DFT results

formula  system  theory  remark  closest As–Pt contact distance to the surface [Å]  d_max(As–Pt) to the surface [Å]  height h above the top non-H atom of the adsorbate-free slab [Å]
pristine Pt(111)  As atom (bonded to 3 Pt of the surface) of reacted AsH3 (split into As (on Pt) and 3 × H (on Pt)), surface coverage 0.94 nm⁻²  r2SCAN+rVV10  other products may be lower  2.37  2.40  1.8